Calculated properties

Formula; Space group; Theory; Result
HfO2: polar orthorhombic HfO2 with 3 O removed, in charge state +2, structure 221faf; -; PBEsol; energy from the start 1.07 eV
CaNdNi₂; Pmma; r2SCAN; formation energy -0.16 eV/atom
Ba₄CeO₆; R-3c; r2SCAN; formation energy -3.03 eV/atom
AgNbSe3; Cmcm; HSE06; calculated band gap 0.00 eV